InGa2AlO6 (Cm) / LAK / electron effective mass 0.28 m_0
hexagonal CrSi2, uniaxially strained by +2.4% along [0001] / r2SCAN / electron effective mass 0.88 m_0; vs experiment: unstrained CrSi2 (C40, P6222): electron mass = 12 m_e (density-of-states)
PbZnI4 (P3m1), +1.2% biaxial strain in the (0001) plane / PBE+D3(BJ) / electron effective mass 0.49 m_0
monoclinic ZnMgAs2O7 (C2, monoclinic), C2 chemical order, 33% hetero-pairs / PBEsol+D3 / electron effective mass 0.34 m_0
orthorhombic ordered Hf0.25Ti0.75O2 (Immm, orthorhombic), [010] axis strained by +1.5%, remaining dimensions unchanged / GFN1-xTB (tight binding) (remark: doubtful) / electron effective mass 2.02 m_0
orthorhombic Na2GeO3 (Cmc2_1, orthorhombic), under an applied pressure of 20 GPa / PBEsol / electron effective mass 0.39 m_0
K3Sb (P63/mmc) / PBE+D3(BJ) / electron effective mass 0.12 m_0
CdAl4O7 (C2/c), +2.4% uniaxial strain along [100] / r2SCAN / electron effective mass 0.42 m_0
Ta2O5 (Cmmm), +0.8% uniaxial strain along [100] / PBE (remark: doubtful) / electron effective mass 0.42 m_0
tetragonal NbScBa2O6 (P4/mmm, tetragonal), -3% biaxial strain in (001), no Poisson relaxation / optB88-vdW (remark: doubtful) / electron effective mass 0.43 m_0
monoclinic ordered Sc0.8Ga0.2N (C2/m, monoclinic) / r2SCAN / electron effective mass 0.34 m_0
ordered InCl0.5Br0.5, isolated sheet, both in-plane lattice constants changed by +3% / r2SCAN / electron effective mass 0.39 m_0
trigonal In2BiLaO6 (P-3m1, trigonal), biaxial ε_∥ = -0.8%, (0001) plane / PBEsol / electron effective mass 0.55 m_0
tetragonal TiBaO3, [001] axis strained by +1%, remaining dimensions unchanged / vdW-DF-cx / electron effective mass 0.59 m_0; vs experiment: TiBaO3 (P4mm): electron mass = 6.5 m_e (n-type)
rhombohedral ordered Sn0.75Si0.25O2 (R-3, rhombohedral), uniaxially strained by +1% along [11-20] / vdW-DF-cx / electron effective mass 0.13 m_0
monoclinic CaCdMg2S4 (Cm, monoclinic) / PBEsol / electron effective mass 0.25 m_0
cubic KBH4 (F-43m, cubic), [110] axis strained by +2%, remaining dimensions unchanged / WC (remark: doubtful) / electron effective mass 0.66 m_0
β-SiBr4 / r²SCAN+D3(BJ) / electron effective mass 0.73 m_0
trigonal Ge2SbAsS5 (P3m1, trigonal) / LDA / electron effective mass 0.44 m_0
R-MnO2 / PBE (remark: doubtful) / electron effective mass 2.31 m_0
cuprite Cu2O, +2.4% biaxial strain in (110), no Poisson relaxation / r2SCAN / electron effective mass 0.91 m_0; vs experiment: unstrained Cu2O (Pn-3m): electron mass = 0.99 m_e
CaTiO3 (Imma) / rSCAN / electron effective mass 0.78 m_0
In3GaS6 (R3) / PBEsol+D3(BJ) / electron effective mass 0.06 m_0
Li2TaNbS6 (R3) / PBE / electron effective mass 0.57 m_0
tetragonal Ga2AlYN4 (I-4, tetragonal), [001] axis strained by +1.6%, remaining dimensions unchanged / mBJ / electron effective mass 0.32 m_0
orthorhombic Cd3SeTe2 (Imm2, orthorhombic), biaxial ε_∥ = +0.75%, (010) plane / PBEsol / electron effective mass 0.05 m_0
tetragonal PbTiSr2O6 (P4/mmm, tetragonal) / PBEsol / electron effective mass 0.21 m_0
anti-Ruddlesden–Popper Ca4As2O / PBEsol / electron effective mass 0.25 m_0
tetragonal Ti2CaBaO6 (P4mm, tetragonal) / PBE (remark: doubtful) / electron effective mass 0.73 m_0
Sb2Te3, isolated sheet, uniaxial strain ε_yy = +1%, y in-plane and ⊥ shortest lattice vector / LDA / electron effective mass 0.10 m_0
tetragonal GaIn2BAs4 (I-4, tetragonal), biaxial ε_∥ = +2%, (100) plane / AM05 / electron effective mass 0.03 m_0
tetragonal NbTaMgO6 (P-42_1m, tetragonal), biaxial ε_∥ = +1.5%, (100) plane / PBEsol (remark: doubtful: the k-points may have missed a band edge, or a crossing of bands) / electron effective mass 1.32 m_0